* As4S3Se3 [Cm, no. 8], two-dimensional crystal, number of layers: 2: PBE0@PBE (remark: doubtful) conduction band minimum below the vacuum level 3.68 eV
* YScInN3 [P3m1, no. 156], (11-20) facet, 8.4 Å thick film: PBE conduction band minimum below the vacuum level 2.79 eV
* cubic boron nitride, (110) facet, 12.8 Å thick film: r2SCAN conduction band minimum below the vacuum level 3.83 eV; vs experiment: BN (cubic, F-43m): electron affinity = -0.3 eV
* ZrO2 [P42/nmc], (100) surface, 7.2 Å film: BLYP conduction band minimum below the vacuum level 2.32 eV; vs experiment: ZrO2 (phase not stated): electron affinity = 2.5 eV